amorphous oxide of Ga and Zn in the atomic ratio 5:1, H atom (neighbours Ga at 1.61 Å (which has 4 O); nearest O at 2.50 and 2.56 Å) at an O vacancy with one H 2.1 Å away (charge -1; as H on metal; the missing O was bonded to 3 Ga; the metals nearest to the vacant site are Ga at 1.5 Å, Ga at 1.6 Å, Ga at 2.1 Å, Ga at 3.2 Å and Zn at 3.3 Å) by HSE06 on r2SCAN geometries (remark: such values missed their lab check, which had only other elements; a learned potential made the glass; metals trap two of the electrons) → quadrupole coupling C_Q of ²H 0.061 MHz, field-gradient asymmetry η 0.25
amorphous In-Ga-Zn oxide (In:Ga:Zn = 1:4:1), H atom (of a hydroxyl; nearest O at 0.981 and 1.96 Å; its O has Ga at 1.84 Å (which has 4 O), Zn at 2.05 Å (4 O)) at interstitial H (charge +1; as a hydroxyl; nearest metals Ga at 2.4 Å, Zn at 2.5 Å, Ga at 3.1 Å, Ga at 3.2 Å and Ga at 3.3 Å) by r2SCAN (remark: such values missed their lab check, which had only other elements; a learned potential made the glass; includes a lasting rearrangement of the glass) → quadrupole coupling C_Q of ²H 0.246 MHz, field-gradient asymmetry η 0.11